{"formula": "O vacancy with 2 H atoms added near the interface between SiO2 and the polar faces of GaN", "case": "a-SiO2/GaN(0001) Ga-face, interface 1, 0.7 Å into the a-SiO2", "xc": "hybrid DFT (HSE06)", "remark": "one site in one model; a metastable level; this method missed its lab check", "+2/+1 trap level above the GaN valence band edge [eV]": 2.46, "+1/0 trap level above the GaN valence band edge [eV]": 1.29}
{"formula": "a Ga vacancy with added 3 H near the interface of Al2O3 on GaN(0001)", "case": "0.8 Å into the GaN from interface 1, the Ga face, (0001), of GaN against Al2O3", "xc": "HISS", "remark": "one site in one model; a metastable level in HSE06; the defect moves or rebonds away from this site; includes a wider rearrangement of the stack; an unsure charge correction; the same calculation in HSE06 missed its lab check", "+4/+3 trap level above the GaN valence band edge [eV]": 1.49}